Calculated properties

When IrCo2 (space group P-3m1) is calculated with LDA (remark: not the ground state), the formation energy is 0.1 eV/atom.